DFT results

orthorhombic perovskite BaO₃Ti (under +0.75% shear between [001] and [010]) was studied in PBEsol+SOC, where its calculated Eg (direct) equals 2.633 eV. In experiments on unstrained BaO3Ti (tetragonal, P4mm), the smallest direct gap is 3.13 eV (single crystal, 298 K, from k^2 extrapolation, optical absorption edge).

Within r2SCAN+SOC, ScZn2Sb [I4/mmm] (on the lattice of ScAu2Sb) is found to have a N(E) within ~0.2 eV of EF of 0.634 states/eV per atom and a mean carrier speed at the Fermi energy of 5.943 10⁵ m/s.

Within M06-HF, Cl₄Cs₂Yb [I4/mmm, no. 139] (pressurized to 4.5 GPa) (remark: 4f levels left out) is found to have a calculated energy gap of 11.27 eV.

Within LDA (VWN), black P (-2.25% axial strain along [100] at fixed cross-section) is found to have a N(E) within ~0.2 eV of EF of 0.043 states/eV per atom.